Calculated properties

At the DFT-PBE level, the Ru2TaTi (110) surface in P4/mmm, #123 (6.6 Å thick film) shows a mean nearest-neighbour distance of 2.655 Å, a film thickness t from the outermost nuclear positions of 4.486 Å and a minimum distance between any two atoms of 2.602 Å.